Computed values

* Ga2AlAs2Sb (Imm2), (100) surface plane, 4.2 Å film: DFT (PBE) specific surface energy 0.45 J m⁻²
* Hf3ZrGe2Si6 (C2): DFT (PBEsol) calculated band gap 0.00 eV
* Td-TaIrTe4: PET-MAD-S 1.6+D3(BJ) (machine-learned potential) formation energy -0.43 eV atom⁻¹
* Ge3Sn3P2N6 (P-6): PET-MAD-S 1.6 (machine-learned potential) (remark: doubtful: the cell and its end members may not have kept one structure) Ge3Sn3N8–Ge3Sn3P8 mixing energy (P-6 endmembers as reference) 117.0 meV per atom
* ordered Sc0.5In0.5N (R-3m), neutral Va(N) defect (next to 6 Sc), 32-atom cell, from the pure elements: DFT (PBE) defect formation enthalpy ΔH_f 3.88 eV
* CoPdSi (P-62m), As(Si) defect (next to 6 Co and 3 Pd), 1 in 9: DFT (PBEsol) (remark: doubtful) total spin moment m_s of the cell 3.728 Bohr magnetons
* Nb4As3P (C2): SevenNet-l3i5 (machine-learned potential) isotropic shear modulus μ (Hill approximation) 80.14 GPa, Young's modulus (Voigt–Reuss–Hill average) 208.9 GPa, highest Γ-point phonon frequency of the simulation cell 335.6 1/cm, NbP–NbAs mixing energy (I41md endmembers as reference) -4.065 meV per atom
* cubic Mg2Si, neutral Va(Mg) defect, 24-atom cell: r2SCAN meta-GGA average outward displacement of the defect's nearest neighbors 0.049 Å, largest displacement magnitude among host-lattice atoms 0.124 Å